{"compound": "initially clean Ru(10-10) after adsorption of 1.1 O atoms per nm²", "system": "0.92 nm² supercell", "method": "r2SCAN+rVV10", "remark": "from a provisional projection; its electronic state is in doubt; r2SCAN+rVV10's magnetism here may be an artefact", "baseline mean ICOHP per surviving Ru–Ru back bond, prior to modification, surface Ru that goes on to bond 1 added O [eV]": -1.61, "mean ICOHP of remaining ruthenium–ruthenium back bonds after the modification at surface Ru attached to 1 added O [eV]": -1.45}
{"compound": "nickel monosilicide (NiSi)", "space_group": "Pnma", "system": "N_i diffusion, ∥ [100] (fastest axis), P_N2 = 1 bar, hypothetical dilute solid solution with no compound formed", "method": "r2SCAN + harmonic transition-state theory", "remark": "not checked against measurements; one hop wasn't confirmed by a DFT saddle, so a barrier may be higher; reaching this path from the most stable site may cost more", "log₁₀ of the permeability Φ (atoms m⁻¹ s⁻¹) at 100 °C": -19.7, "log₁₀ of the permeability Φ (atoms m⁻¹ s⁻¹) at 400 °C": -3.2, "log₁₀ of the permeability Φ (atoms m⁻¹ s⁻¹) at 800 °C": 4.5}
{"compound": "amorphous InGaZnO4 quenched at 270 K/ps", "system": "O atom (bonded to 3 In; 3.78 Å from the defect) at an O vacancy (charge 0; the missing O was bonded to 2 In and 1 Ga; nearest metals Ga at 1.7 Å, In at 2.0 Å, In at 2.5 Å, Zn at 2.9 Å and In at 3.0 Å)", "method": "LAK on r2SCAN geometries", "remark": "such values missed their lab check; a learned potential made the glass", "¹⁷O quadrupolar coupling constant C_Q [MHz]": 4.26}
{"compound": "amorphous SiO2 with 4.1 OH groups/nm²", "system": "C atom (in a molecule with no bond to the surface; bonded to H and 2 C; one of 3 alike) of intact adsorbed pyridine, coverage = 0.69/nm2", "method": "r2SCAN on r2SCAN+rVV10 geometries", "remark": "one small patch, and a learned potential made the glass; the surface is metastable, as it has a lower form", "Bader atomic charge q(C) in the electronic ground state [e]": 0.05, "Bader charge of C with the core hole (hole charge included) [e]": -1.24, "increase in the adsorbate's Bader electron population with the core hole (an overestimate of the charge transfer)": 0.07, "peak-to-peak variation of the initial-state carbon 1s shift among like atoms [eV]": 0.17}
{"compound": "P substituting for Si at the coincidence interface of Si-terminated CoSi2(111) with Ta-terminated WC-type TaN(0001)", "system": "one solute atom per 0.86 nm², matched at 7:12 surface cells, rotated by 10.9°, TaN strained by -2.2% and -2.2%", "method": "GGA-PBEsol", "remark": "not checked against measurements; an idealized interface, with no sites tried inside the TaN", "segregation energy at the most stable site, relative to a substitutional site in bulk CoSi2 (negative = favorable segregation) [eV]": -0.56}
{"compound": "the aqueous oxidation of the Si-H bond of SiH(SiH3)2-H (a cluster model of silicon) by H2O2 with H3O⁺", "system": "3 further explicit waters, etchant at 1 mol/L, its parts already together, one-step oxidation", "method": "ωB97M-V/C-PCM//B3LYP-D4", "remark": "this method missed its lab check", "G(reactant complex) − G(separated reactants) at 25 °C [kJ/mol]": 25.8, "ΔG_PC relative to isolated reactants (T = 25 °C) [kJ/mol]": -392.5}
{"compound": "bare C54-TiSi2(001)", "system": "HfCl4 adsorbed on a full inhibitor layer of pyridine (bound by pyridine → C5H4N* + H*; 3.8 per nm²), less one molecule per cell,, 1.57 nm² cell", "method": "optB88-vdW//r2SCAN+rVV10", "remark": "not checked against measurements; the slab has a lower form", "molecular adsorption energy (negative if bound) [eV]": -1.12}
{"compound": "an extra B atom in amorphous Ta2N", "system": "in one cell, at the most stable site, with nearby atoms Ta 2.30, Ta 2.33, Ta 2.36, Ta 2.43, Ta 2.44, Ta 2.47, Ta 2.49 Å away, without zero-point energy", "method": "RPBE on rescaled r2SCAN geometries", "remark": "not checked against measurements; a learned potential made the glass", "solution energy at the most stable site (per atom, from α-rhombohedral B) [eV]": -1.47}